Simulation summary

Task: estimate the r²SCAN result for C$_{4}$SiTa$_{2}$Ti in P3m1, trigonal (ε$_{biax}$ = +2% in the (10-10) plane, all other strains zero).
Answer: density of states within about 0.2 eV of the Fermi level 0.474 states/eV per atom, energy relative to the unstrained cell 14.11 meV/atom and mean in-plane stress, positive in tension 8.412 GPa

Q: What does r2SCAN+D3(BJ) give for C4H8N2O3 in P21 (at 2 GPa)?
A: The electron effective mass is 3.01 m_e.

Task: estimate the PBEsol result for neodymium iron cobalt oxide (Nd$_{2}$FeCoO$_{6}$) in P4/mmm, tetragonal.
Answer: volume 10.6 Å³/atom

Q: What does r²SCAN give for the Sr-Ag-Zn compound SrAgZn in P-62m, hexagonal?
A: The volume is 24.7 Å³/atom.

Task: estimate the HSE06 result for monoclinic copper germanium sulphide.
Answer: shortest distance from Ge to its first shell of neighbours 2.189 Å and longest distance from Ge to its first shell of neighbours 2.332 Å

Task: estimate the HSE06 result for Cd2Pb2SeTe3 in Amm2.
Answer: theoretical band gap 0.93 eV

Task: estimate the r²SCAN result for zirconium nickel silicide (ZrNiSi) in P-62m, hexagonal.
Answer: density 6.622 g/cm³, mean distance to the nearest neighbour 2.527 Å, lattice constant a 6.365 Å, lattice constant c 3.817 Å and mean distance from the Ni site to its 12 nearest neighbours 2.748 Å

Q: What does MACE-MPA-0 (machine-learned potential) give for Ge$_{2}$N$_{8}$Si$_{3}$Sn in Pm, monoclinic?
A: The bulk modulus is 169 GPa.

Q: What does EV93 give for hafnium tin selenide (HfSn$_{4}$Se$_{10}$) in P-3m1, trigonal?
A: The hole mass (harmonic mean over directions) is 0.325 m_e.

Q: What does vdW-DF give for the Ti-Mo compound TiMo$_{3}$ in Fm-3m, cubic ((111) biaxial strain, ε = +3%)?
A: The density of states within about 0.2 eV of the Fermi level is 0.822 states/eV per atom and the mean Fermi velocity is 5.407 10⁵ m/s.

Task: estimate the PBEsol result for Ge9Si2C in P3m1.
Answer: formation energy 0.25 eV/atom

Task: estimate the r²SCAN result for the Mn-Al compound Mn$_{5}$Al$_{3}$ in I4/mcm, tetragonal.
Answer: volume 14.8 Å³/atom